First-principles data

Within PBEsol+DMFT, As substituting for Se in Ba2Ag2NiO2Se2 [I4/mmm] (1 in 8) is found to have a largest persistent d-electron local moment in the paramagnet of 1.629 μB and a largest instantaneous d-shell magnetic moment of 1.719 μB.